DFT results

compound  symmetry  theory  calculated band gap [eV]
Ba2CaO2I2  I4/mmm  DFT-HSE06  4.40
RbZnAuS2  Cmme  DFT-HSE06  2.58
NaCeP4O12  P2_1/c  DFT-HSE06  4.80
LuBr3  R-3  DFT-HSE06  5.21
Ce2MnCoSb2O2  Pm  DFT-HSE06  0.00
NaPbCu2Br6  C2/c  r2SCAN+U+rVV10  0.00
YSnTe  P4/nmm  DFT-HSE06  0.00
YSc3Mg3  P6_3/m  DFT-r2SCAN  0.00